First-principles data

Compound, Space group, Case, Theory, Remark, Result
bimolecular gas-phase exchange CoCl2 + Al(C2H5)3 → Co(C2H5)Cl + Al(C2H5)2Cl, -, -, ωB97M-V//ωB97X-D3(BJ), not checked against measurements, "H(products) − H(reactants) at 298 K -6.2 kJ/mol; reaction Gibbs free energy (T = 100 °C, p = 1 bar) -15.9 kJ/mol; reaction Gibbs free energy (T = 200 °C, p = 1 bar) -19.0 kJ/mol; reaction Gibbs free energy (T = 300 °C, p = 1 bar) -22.0 kJ/mol; reaction Gibbs free energy (T = 400 °C, p = 1 bar) -25.1 kJ/mol"
amorphous SiO2 bearing 4.1 OH groups per square nanometer, -, "C atom (in C6H16N2Zr; bonded to 2 H, N and C; one of 2 alike) of the adsorbed product of the step O-H* + O-Zr(NEtMe)3* → (O)2Zr(NEtMe)2* + HNEtMe (earlier: Zr(NEtMe)4 binds at O-H and loses NEtMe as HNEtMe), adsorption density 0.69 nm⁻²", r2SCAN ΔSCF on r2SCAN+rVV10 geometries, "not checked against measurements; one small patch, and a learned potential made the glass; the surface is metastable, as it has a lower form; the product may have lower forms", "ΔBE C 1s vs. C bonded to 2 H, N and C in Zr(NEtMe)4(g) 0.22 eV; initial-state part of the C 1s shift (relative to C bonded to 2 H, N and C in gaseous Zr(NEtMe)4) 0.84 eV; final-state (screening) part of the C 1s shift (relative to C bonded to 2 H, N and C in gaseous Zr(NEtMe)4) -0.62 eV"
clean InP(110), -, "surface In atom (bonded to 3 P, and to O of the adsorbate; 0.5 Å below the adsorbate-free surface's top heavy atom) beside intact adsorbed H2O2, adsorption density 0.68 nm⁻²", r2SCAN ΔSCF on r2SCAN+rVV10 geometries, "its lab check passed, but had no case like this; at best metastable, as a reacted form is lower", binding energy offset of the indium 3d5/2 photoemission peak from the substrate's own peak 0.14 eV; initial-state contribution to the substrate-referenced indium 3d5/2 binding-energy shift -0.12 eV; screening component of the substrate-referenced indium 3d5/2 binding-energy shift 0.26 eV
interstitial H in amorphous Sn-Zn oxide (Sn:Zn = 1:1), -, 155-atom sample no. 4, DD-PBE0 + transition-state theory with r2SCAN prefactors, "a learned potential made the glass; the activation energy is too high, to judge by measurements on In-Ga-Zn oxides", log10 of the defect diffusion coefficient in cm²/s for charge state +1 at 100 °C -18.0; log10 of the defect diffusion coefficient in cm²/s for charge state +1 at 200 °C -14.6; log10 of the defect diffusion coefficient in cm²/s for charge state +1 at 300 °C -12.4; log10 of the defect diffusion coefficient in cm²/s for charge state +1 at 400 °C -10.8
the gas-phase ligand exchange WOF4 + SiH2Cl2 → WH(O)F3 + SiHCl2F, -, -, transition-state theory with Eckart tunneling on r2SCAN-D4//ωB97X-D3(BJ) (ωB97X-V for some structures), not checked against measurements, log₁₀ of the rate coefficient in cm³ molecule⁻¹ s⁻¹ at 100 °C in the high-pressure limit -25.2; log₁₀ of the rate coefficient in cm³ molecule⁻¹ s⁻¹ at 200 °C in the high-pressure limit -23.0; log₁₀ of the rate coefficient in cm³ molecule⁻¹ s⁻¹ at 300 °C in the high-pressure limit -21.6; log₁₀ of the rate coefficient in cm³ molecule⁻¹ s⁻¹ at 400 °C in the high-pressure limit -20.5
monoclinic hafnium oxide, -, "Sr substituting for Hf paired with Nb substituting for Hf (SrHf–NbHf), charge 0, spin 1/2, about C1 symmetry, nucleus: Hf with 7 O at 2.03 to 2.28 Å, 3.89 Å from the atom with the most spin", r2SCAN on HSE06 geometries, this charge is never the stable one, Voronoi spin population of the atom 0.005 electrons
amorphous In-Zn oxide (In:Zn = 1:2), -, "Zn atom (with a share of the trapped electrons; neighbours O at 1.94, 1.97 and 2.12 Å; nearest metal In at 2.64 Å; 4.17 Å from the defect) at interstitial H (charge -1; as a hydroxyl; nearest metals Zn at 2.2 Å, Zn at 2.4 Å, Zn at 2.5 Å, In at 2.7 Å and In at 2.7 Å)", LAK on r2SCAN geometries, "such values missed their lab check; a learned potential made the glass; metals trap two of the electrons, and in HSE06 such forms are almost never as stable as charge +1; includes a lasting rearrangement of the glass", ⁶⁷Zn NQCC (C_Q) 22.9 MHz; quadrupolar asymmetry 0.36
silicon, Fd-3m, "ordered substitutional alloy with Te occupying 1/16 of the Si sites, Si15Te (R3m), uncharged cell, stretched in the [111] direction with all other strains free to relax", r2SCAN, "the cell distorts with no load, and only one orientation of that was followed; a metastable form, as the cell has a lower one with no load", lateral strain in the [1-10] direction at 1% elongation -0.2 %; lateral strain in the [1-10] direction at 2.5% elongation -0.5 %; lateral strain in the [1-10] direction at 5% elongation -1.0 %; lateral strain in the [1-10] direction at 7.5% elongation -1.4 %; lateral strain in the [1-10] direction at 10% elongation -1.6 %; lateral strain in the [1-10] direction at 12.5% elongation -1.8 %
"Si0.5Ge0.5(100) passivated with OH on the Si end and H on the Ge end of every dimer, switching sides from one dimer to the next in the row", -, "reacted SiHMe3 (split into C3H10OSi (with OH from the slab, with no bond to the surface) and H (on Si)), adsorption density 0.82 nm⁻²", r2SCAN on r2SCAN+rVV10 geometries, one random arrangement of the alloy; other products may be lower, adsorbate-induced VL shift vs. the surface before adsorption -0.01 eV
β-gallium oxide, -, "H in an interstitial position paired with Ca substituting for Ga (H_{i}–Ca_{Ga}), ground-state configuration in each charge state", HSE06, not checked against measurements, "(1+/0) CTL above the VBM 0.48 eV; pressure coefficient of the (+1/0) transition level relative to the valence band maximum -5 meV/GPa; d(EC − ET)/dp, +1/0 level 52 meV/GPa"
beta-silicon nitride, -, "Pd substituting for Si (PdSi), charge -1, spin 3/2, about Cs symmetry, nucleus: N with 2 Si at 1.68 Å and 1 Pd at 2.03 Å, 2.03 Å from the atom with the most spin", r2SCAN on HSE06 geometries, the ground state is unsure, ¹⁴N nuclear quadrupole coupling constant -2.00 MHz; Voronoi spin population of the atom 0.270 electrons
amorphous indium gallium zinc oxide with an atomic ratio of In:Ga:Zn = 1:3:6, -, "O atom (bonded to 1 Ga and 2 Zn; 3.59 Å from the defect) at an O vacancy holding one H (charge -1; as H on metal; the missing O was bonded to 1 Ga and 3 Zn; nearest metals Ga at 1.8 Å, Zn at 2.0 Å, Zn at 2.0 Å, Zn at 2.6 Å and In at 3.3 Å)", r2SCAN, "not checked against measurements; a learned potential made the glass; it may ionize in a larger cell; metals trap two of the electrons, and in HSE06 such forms are almost never as stable as charge +1; without the cell's charged background, about 0.2 eV higher per unit of positive charge; with the core hole its sign may differ", "O 1s binding energy shift without final-state effects, relative to the O average in the defect-free film -0.15 eV; O 1s binding energy shift in the initial-state approximation, relative to the same atom without the defect -0.01 eV"
amorphous indium-gallium oxide (1:5 In:Ga), -, "Ga atom (bonded to 6 O; to 5 O without the defect; 2.62 Å from the defect) at interstitial H (charge +1; as a hydroxyl; nearest metals Ga at 2.3 Å, Ga at 2.5 Å, Ga at 2.6 Å, Ga at 3.0 Å and Ga at 3.2 Å)", r2SCAN, "not checked against measurements; a learned potential made the glass; without the cell's charged background, about 0.2 eV higher per unit of positive charge; with the core hole its sign may differ", "Ga 1s binding energy shift without final-state effects, relative to the Ga average in the defect-free film -0.24 eV; Ga 1s binding energy shift in the initial-state approximation, relative to the same atom without the defect 0.22 eV"
alpha-Al2O3, R-3c, "C on Al's site next to Y on Al's site, in its lowest form at each charge", r2SCAN, not checked against measurements, "P_min (q = +1, EF at VBM), lowest principal value of the elastic dipole tensor Pij (P > 0 for expansion) 15.8 eV; elastic dipole tensor, middle principal component, q = +1, EF at VBM, positive if the defect expands the lattice 22.7 eV; largest principal elastic dipole component, q = +1, Fermi level referenced to and set at the VBM (positive sign for lattice dilation) 34.4 eV"
the aqueous cleavage of the Si-O bond of Si(OSiH3)3-OH (a cluster model of SiO2) by water (helped by ethylenediamine), -, "3 further explicit waters, etchant at 1 mol/L, associative path", ωB97M-V/SMD//B3LYP-D4, this method missed its lab check; the change with temperature is unreliable, "effective activation Gibbs energy at 80 °C (maximum rise above the lowest preceding minimum, reactants included) 57.7 kJ/mol; per-bond log10 TST rate (rate in s⁻¹) for 1 M etchant at T = 80 °C 4.3"
gaseous InH3(NCMe), -, name: (acetonitrile)trihydridoindium, binary-encounter-Bethe (BEB) theory on G0W0 levels//ωB97X-D3(BJ), not checked against measurements, electron collisional ionisation rate coefficient in a Maxwellian plasma with kT_e = 2 eV 4.4e-16 m³/s; electron collisional ionisation rate coefficient in a Maxwellian plasma with kT_e = 3 eV 3.2e-15 m³/s; electron collisional ionisation rate coefficient in a Maxwellian plasma with kT_e = 5 eV 1.8e-14 m³/s; electron collisional ionisation rate coefficient in a Maxwellian plasma with kT_e = 10 eV 8.8e-14 m³/s
adsorbed CHCCHCC on Ir(100), -, -, optB88-vdW//rev-vdW-DF2, the same calculation in rev-vdW-DF2 missed its lab check, "E_f (vs. CH4(g), H2(g)) 5.26 eV"
acid dissociation [TiO(C2H3O2)2(H2O)2] ⇌ [Ti(C2H3O2)2(OH)3]⁻ + H⁺ in water, -, "ligand, in any protonation state: acetate", r2SCAN-D4/SMD//B3LYP-D4 with 12 explicit outer waters, the same calculation in ωB97M-V/SMD missed its lab check; the method's mean absolute error on like measurements is 2.6 log units, pKa (25 °C) 2.7
ordered Hf0.5Zr0.5O2, Pc, "Y substituting for Zr paired with Ta substituting for Hf (YZr–TaHf), polar orthorhombic phase, Hf and Zr in alternate (001) planes, charge +1, spin 1/2, about C1 symmetry, nucleus: Ta with 7 O at 1.92 to 2.26 Å, part of the defect, 4.84 Å from the atom with the most spin", PBEsol on HSE06 geometries, "transition-metal guests' couplings missed their lab check; a lower, rearranged state exists; the PAW potential made test molecules' isotropic parts too large; the isotropic part lacks core polarization", isotropic hyperfine coupling constant of ¹⁸¹Ta 0.62 MHz
amorphous In-Ga-Zn oxide (In:Ga:Zn = 1:4:1), -, "O atom (bonded to 1 In and 2 Ga; 3.37 Å from the defect) at an O vacancy holding two H (charge 0; as two H on metals; the missing O was bonded to 1 In, 1 Ga and 2 Zn; nearest metals Zn at 1.9 Å, Zn at 2.0 Å, In at 2.2 Å, Ga at 2.3 Å and Ga at 3.6 Å)", r2SCAN, such values missed their lab check; a learned potential made the glass; includes a lasting rearrangement of the glass, ¹⁷O C_Q 5.41 MHz; quadrupolar asymmetry 0.24
amorphous As2Se3, -, "one N2 molecule, at one cell's bottleneck, centred 2.17 Å from the nearest atom of the undisturbed glass, closest contact N to As 2.96 Å, at the transition state", r2SCAN+rVV10, "a learned potential made the glass; one of the path's saddles is unconfirmed, so the barrier may be too low; a lower path may be missing; the top is approximate, as no saddle converged", total Bader charge of the molecule -0.12 e; internuclear distance of the molecule's bond 1.117 Å; Δr_max of the host atoms 1.62 Å; strain energy E_strain of the host glass 0.76 eV
gaseous NiS, -, name: nickel monosulfide, binary-encounter-Bethe (BEB) theory on G0W0 levels//ωB97X-D3(BJ), not checked against measurements, electron collisional ionisation rate coefficient in a Maxwellian plasma with kT_e = 2 eV 4.7e-16 m³/s; electron collisional ionisation rate coefficient in a Maxwellian plasma with kT_e = 3 eV 3e-15 m³/s; electron collisional ionisation rate coefficient in a Maxwellian plasma with kT_e = 5 eV 1.5e-14 m³/s; electron collisional ionisation rate coefficient in a Maxwellian plasma with kT_e = 10 eV 6.4e-14 m³/s
ordered In0.25Al0.75P, P-43m, "Zr substituting for In (ZrIn), ordered alloy, under the most favorable growth conditions for the defect, Δμ_Zr = -2.37 eV and Δμ_In = 0 eV relative to the elemental phases", r2SCAN with HSE06 band edges, not checked against measurements, defect formation energy at the valence band maximum (q = +1) 0.98 eV; defect formation energy at the valence band maximum (q = -1) 5.24 eV; defect formation energy at mid-gap 2.18 eV
wurtzite gallium nitride, -, "S substituting for N paired with Li substituting for Ga (SN–LiGa), charge +1, spin 1, about Cs symmetry, nucleus: Ga with 3 N at 1.91 to 1.93 Å and 1 S at 2.29 Å, 4.87 Å from the atom with the most spin", HSE06, the isotropic part lacks core polarization, ⁶⁹Ga A-tensor eigenvalue of least magnitude -2.16 MHz; intermediate-magnitude principal value of the ⁶⁹Ga hyperfine tensor -5.56 MHz; largest-magnitude principal value of the ⁶⁹Ga hyperfine tensor -5.65 MHz
C, Fd-3m, "Al on C's site next to Be on C's site, in its lowest form at each charge", HSE06, -, "relaxation volume for q = -1, EF at the VBM 9.9 Å³; ΔV_rel (q = -1, EF = EC) 9.0 Å³; strain derivative of the defect formation energy, dE_f/dε, for biaxial tension in the (001) plane, q = -1, EF at the VBM -511 meV/%; rate of change of the formation energy with uniaxial-stress tensile strain along [110], q = -1, Fermi energy at the valence band edge, lowest value over orientations -363 meV/%; formation energy change per unit tensile strain under [110] uniaxial stress, highest value over orientations, q = -1, EF at the valence band maximum -143 meV/%"
amorphous indium-gallium oxide (1:2 In:Ga), -, "In atom (bonded to 6 O at 2.11 to 2.41 Å), no defects, quench #7", HSE06 on r2SCAN geometries, "such values missed their lab check, which had only other elements; a learned potential made the glass; the sign means little, as η is near 1", ¹¹⁵In quadrupolar coupling constant C_Q -146 MHz
cubic cadmium telluride, -, "H in an interstitial position paired with a Te monovacancy (H_{i}–V_{Te}), charge -1, C2v symmetry, local vibrational mode: the 2nd highest of 3, a bend or wag of H across its bonds to Cd and Cd", RPBE at r2SCAN's lattice, the cell may be too small, vibrational wavenumber in the harmonic approximation using a cell with 64 sites and a single k point 523 1/cm
gas-phase ligand exchange Pt(CH3)3Cp + GeH4 → PtH(CH3)2Cp + GeH3CH3, -, -, PW6B95-D3(BJ)//ωB97X-D3(BJ), not checked against measurements, H(products) − H(reactants) at 298 K -40.0 kJ/mol
C/Hf(0001) (single adatom), -, -, r2SCAN+rVV10, "this method missed its lab check on barriers; the adatom is metastable, as it's lower once it enters or rearranges the surface; it may sink or react before it hops; the program warned about an electronic state; the slab's magnetism may be an artefact", minimum activation energy for surface diffusion by hopping 0.999 eV
trimolybdenum silicide, Pm-3n, migration of the Al interstitial, PBEsol on r2SCAN geometries, not checked against measurements; a lower path may be missing, "migration barrier in all three dimensions 1.40 eV; dissolution energy of Al at the rate-limiting saddle point (reference: bulk aluminum) 7.44 eV; activation energy for migration as a true interstitial, with no stop on a host atom's site 1.36 eV"
CH3/Al-terminated θ-CuAl2(001) with 2.2 dmap nm⁻² preadsorbed, -, "1.83 nm² cell, dmap: 1-dimethylamino-2-propoxide", r2SCAN+rVV10//rev-vdW-DF2, the same calculation in rev-vdW-DF2 missed its lab check on clean surfaces; the surface itself rearranges; the clean surface's cell may differ in width, shift in adsorption energy vs. the clean surface (positive if weaker) 0.07 eV
"intermediate in the aqueous oxidation of the Si-Ge bond of Si(OH)2-Ge on an edge of a ten-atom cage cut from silicon and capped with H, as on a (100) face, with Si elsewhere (a cluster model of SiGe) by HO2⁻", -, "3 further explicit waters, etchant at 1 mol/L, multistep oxidation; at this point: adduct", ωB97M-V/SMD//B3LYP-D4, -, Wiberg bond index of the Si–Ge bond to the leaving group 0.63; IAO net charge q(Si) of the central atom 1.31 e; IAO charge on the leaving Ge -0.29 e